Computed values

compound	space group	system	method	remark	result
Na<sub>2</sub>MgSiS<sub>4</sub>	I-42m	-	r2SCAN+D4	-	calculated smallest direct gap 3.975 eV
Ag<sub>2</sub>AsGaO<sub>4</sub>	P-3m1	-	MS-B86bl	-	mean electron mass 0.47 m_e
Sn<sub>3</sub>Ge<sub>5</sub>	P-4m2	+1.5% biaxial strain in the (110) plane	GFN1-xTB (tight binding)	without LO-TO splitting	top optical phonon 229 cm-1
Sr<sub>2</sub>ZrO<sub>3</sub>F<sub>2</sub>	P4/nmm	on the lattice of Sr2TiO3F2	DFT-r2SCAN	-	static permittivity 11
MgHgSe<sub>2</sub>	I-42d	-	DFT-HSE06	-	lattice constant a 6.045 Å; lattice constant c 12.19 Å; density 5.709 g/cm³; mean distance to the nearest neighbour 2.602 Å; mean distance from Hg to its 4 nearest neighbours 2.674 Å
Ag2CdGeSe3Te	Cm	-	DFT-r2SCAN	-	shortest distance from Te to its first shell of neighbours 2.600 Å; longest distance from Te to its first shell of neighbours 2.836 Å
K2NaI3	Immm	-	PET-OMat-S (machine-learned potential)	-	bulk modulus 11 GPa
VWAuPt	Pmmm	-	DFT-HSE06	-	density of states within about 0.2 eV of the Fermi level 0.642 states/eV per atom; mean Fermi velocity 3.997 10⁵ m/s; shear modulus (Hill average) 114.3 GPa; Young's modulus (Hill average) 299.7 GPa; Poisson's ratio (Hill average) 0.310; longitudinal speed of sound in a polycrystal 4.896 km/s
Mo<sub>2</sub>RuIr<sub>5</sub>Al<sub>4</sub>	I4/mmm	-	DFT-r2SCAN	-	density 13.66 g/cm³; mean distance to the nearest neighbour 2.594 Å; lattice constant a 4.084 Å; lattice constant c 19.85 Å; mean distance from Ir to its 13 nearest neighbours 2.757 Å; mean distance from Ru to its 13 nearest neighbours 2.693 Å
Sr2CAs2ClBr	Cm	-1.5% uniaxial strain along [010]	SevenNet-0+D3(BJ) (machine-learned potential)	doubtful: it relaxed to a cell whose proportions differ from the given one's by over 8%	volume 27 Å³/atom
orthorhombic LaScO<sub>3</sub>	Pnma	+0.8% biaxial strain in the (001) plane	DFT-PBEsol	without LO-TO splitting	top optical phonon 650 cm-1
Cu2InGaTe4	I-42m	-	PBEsol+D3(BJ)	-	energy of formation -0.2 eV/atom
ZnCdHg<sub>3</sub>STe<sub>4</sub>	Cm	-	DFT-HSE06	-	volume 32 Å³/atom
NaBaCaAgBr<sub>6</sub>	R3	-	DFT-PBEsol	-	static permittivity 8
TiPt<sub>2</sub>In	P4/mmm	on the lattice of ScPt2In	DFT (LDA)	-	density of states within about 0.2 eV of the Fermi level 0.712 states/eV per atom; mean Fermi velocity 3.322 10⁵ m/s
RbTl<sub>2</sub>NbSe<sub>4</sub>	I-42m	-	DFT-HSE06	-	volume 34 Å³/atom
YVIr2Al	I-4m2	-	MACE-MPA-0 (machine-learned potential)	-	energy of formation -0.7 eV/atom
PbZnS<sub>2</sub>	Pmn2<sub>1</sub>	at 2 GPa	rVV10	without LO-TO splitting	top optical phonon 334 cm-1
Sn<sub>3</sub>GeS<sub>2</sub>Se<sub>6</sub>	P3m1	-1.6% biaxial strain in the (0001) plane	r2SCAN+D3(BJ)	-	lowest optical phonon at the zone centre (negative if imaginary) 15.33 cm⁻¹
InGa<sub>3</sub>P<sub>2</sub>Sb<sub>2</sub>	P3m1	-	r2SCAN+D3(BJ)-ATM	-	energy of formation -0.3 eV/atom
InSbSTe<sub>2</sub>	C2/m	-	rVV10	-	volume 30 Å³/atom
MoCu	Amm2	on the lattice of MoAg	vdW-DF-C09	-	density of states within about 0.2 eV of the Fermi level 0.755 states/eV per atom
zinc blende InN	-	+2.4% uniaxial strain along [111]	DFT-PBEsol	-	energy relative to the unstrained cell 5.551 meV/atom; uniaxial stress, positive in tension 4.873 GPa
BaHgSe<sub>2</sub>	Amm2	-	DFT-PBEsol	-	hole mass (harmonic mean over directions) 0.689 m_e; shear modulus (Hill average) 16.17 GPa; Young's modulus (Hill average) 42.09 GPa; Poisson's ratio (Hill average) 0.301; longitudinal speed of sound in a polycrystal 2.894 km/s
ZrNbRe2	P4/mmm	-	PET-OMAD-S (machine-learned potential)	without LO-TO splitting	top optical phonon 264 cm-1
Au5In	P4/mmm	-	DFT-PBEsol	without LO-TO splitting	top optical phonon 147 cm-1
HfMnPdRh	F-43m	-	PET-OMat-S (machine-learned potential)	doubtful: the cell is unstable against strain in DFT	elastic constant C11 118.4 GPa; elastic constant C12 154.6 GPa; elastic constant C44 72.72 GPa
Cs<sub>2</sub>CrF<sub>5</sub>	P4/mmm	-	DFT-r2SCAN	-	highest zone-centre vibration of the computed cell 567.5 cm⁻¹; largest spin moment on one atom 2.529 μB
Fe3PtCo2	Cmmm	-	DFT (LDA)	-	density of states within about 0.2 eV of the Fermi level 1.408 states/eV per atom; spin polarisation near the Fermi level -10.69 %; largest spin moment on one atom 2.414 μB
MgCo<sub>2</sub>P<sub>2</sub>	I4/mmm	-	SevenNet-l3i5 (machine-learned potential)	-	shear modulus (Hill average) 47.53 GPa; Young's modulus (Hill average) 129.3 GPa; elastic constant C11 217.6 GPa; elastic constant C12 102.3 GPa; elastic constant C13 118.5 GPa; elastic constant C33 290.4 GPa
NiO<sub>2</sub>	P6<sub>3</sub>mc	-	vdW-DF-cx	doubtful: it relaxed to a cell whose proportions differ from the given one's by over 8%	calculated smallest direct gap 0.903 eV
CaB2TiO6	R-3c	-	DFT-HSE06	-	energy of formation -2.9 eV/atom